Simulation summary

| formula | symmetry | system | theory | remark | result |
|---|---|---|---|---|---|
| monoclinic HfO2 | P21/c | Zr on Hf's site next to interstitial Cu, charge 0, spin 1/2, about C1 symmetry, nucleus: Cu with 3 O at 1.95 to 2.19 Å, 1 Zr at 2.55 Å and 3 Hf at 2.63 to 2.74 Å, part of the defect, 2.55 Å from the atom with the most spin | DD-PBE0 on HSE06 geometries | transition-metal guests' couplings missed their lab check; this charge is never the stable one | isotropic ⁶³Cu hyperfine coupling a 1838 MHz; axial ⁶³Cu hyperfine coupling b (A∥ = a + 2b) 41.4 MHz |
| rutile germania | P4₂/mnm | substitutional copper on the germanium site (Cu_Ge), charge -2, spin 1/2, about C2h symmetry, nucleus: Cu with 6 O at 1.95 to 2.05 Å, part of the defect and with the most spin | PBEsol on HSE06 geometries | transition-metal guests' couplings missed their lab check; much of the isotropic part may be the PAW potential's error; the orbital term is left out, and may be large | isotropic ⁶³Cu hyperfine coupling a -228 MHz |
| alpha-quartz silica | - | carbon–copper defect pair (C_O–Cuᵢ), charge +2, spin 1/2, about C1 symmetry, nucleus: Cu with 2 O at 1.86 to 1.89 Å and 1 C at 2.11 Å, part of the defect, 2.11 Å from the atom with the most spin | DD-PBE0 on HSE06 geometries | transition-metal guests' couplings missed their lab check; may be spin-contaminated; much of the isotropic part may be the PAW potential's error; the orbital term is left out, and may be large | isotropic ⁶³Cu hyperfine coupling a 512 MHz |
| ZnO (zinc oxide) | - | copper–lithium defect pair (Cu_Zn–Li_Zn), charge 0, spin 1, about Cs symmetry, nucleus: Cu with 4 O at 1.85 to 1.92 Å, part of the defect and with the most spin | HSE06 | transition-metal guests' couplings missed their lab check; much of the isotropic part may be the PAW potential's error; the orbital term is left out, and may be large | isotropic ⁶³Cu hyperfine coupling a -275 MHz |
| HfSiO4 | I41/amd | Cu on Hf's site, charge -2, spin 1/2, about C2v symmetry, nucleus: Cu with 4 O at 2.06 to 2.11 Å, part of the defect and with the most spin | r²SCAN on HSE06 geometries | transition-metal guests' couplings missed their lab check; much of the isotropic part may be the PAW potential's error; the orbital term is left out, and may be large | isotropic ⁶³Cu hyperfine coupling a -233 MHz |